{"compound": "CaGa2O4", "space_group": "Fd-3m", "method": "r2SCAN meta-GGA", "average on-site force constant of Ca [N/m]": 211, "average on-site force constant of Ga [N/m]": 241, "average on-site force constant of O [N/m]": 201}
{"compound": "CrF3", "space_group": "R-3c", "method": "r2SCAN+U", "average on-site force constant of Cr [N/m]": 434, "average on-site force constant of F [N/m]": 158}
{"compound": "CaZrO3", "space_group": "Cmcm", "method": "r2SCAN meta-GGA", "average on-site force constant of Ca [N/m]": 128, "average on-site force constant of Zr [N/m]": 356, "average on-site force constant of O [N/m]": 175}
{"compound": "rhombohedral graphite (C)", "space_group": "R-3m", "method": "r2SCAN+rVV10", "average on-site force constant of C [N/m]": 772}
{"compound": "MnFeF5", "space_group": "C2/c", "method": "r2SCAN+U", "average on-site force constant of Mn [N/m]": 156, "average on-site force constant of Fe [N/m]": 334, "average on-site force constant of F [N/m]": 114}
{"compound": "USi3", "space_group": "Pm-3m", "method": "r2SCAN meta-GGA", "average on-site force constant of U [N/m]": 260, "average on-site force constant of Si [N/m]": 114}
{"compound": "DyCl3", "space_group": "Cmcm", "method": "r2SCAN+rVV10", "average on-site force constant of Dy [N/m]": 150, "average on-site force constant of Cl [N/m]": 85}
{"compound": "Rb2AgNbS4", "space_group": "Fddd", "method": "r2SCAN+rVV10", "average on-site force constant of Rb [N/m]": 26, "average on-site force constant of Ag [N/m]": 69, "average on-site force constant of Nb [N/m]": 414, "average on-site force constant of S [N/m]": 128}